{"formula": "otherwise H-covered Si(110)", "case": "gain peak (mostly the Si-H stretch of SiH3 bonded to Ge) in the infrared difference spectrum (after less before, reacting groups only, field normal to the surface, 20 cm-1 line width) of the step SiH4(g) → SiH3* + H* (at two bonded surface atoms (bare Ge and bare Ge)), 1.3 nm² cell", "xc": "r2SCAN+rVV10", "remark": "not checked against measurements; this method's intensities are noisy on Si and Ge, and weak ones by twofold or more; the product may have lower forms", "increase in infrared intensity per cell (equivalent single line of the same height) [km/mol]": 34}
{"formula": "hydroxyl-terminated monoclinic HfO2(-111) with 2.3 terminal and 2.3 bridged OH per nm²", "case": "gain peak (mostly the O-H stretch of hydrogen-bonded OH bonded to two Hf; the higher in wavenumber of 2 such) in the infrared difference spectrum (after less before, reacting groups only, field normal to the surface, 20 cm-1 line width) of the step O-H* + WF6 → O-WF5* + HF, cell area 1.3 nm²", "xc": "r2SCAN+rVV10", "remark": "not checked against measurements; the product may have lower forms", "increase in infrared intensity per cell (equivalent single line of the same height) [km/mol]": 81}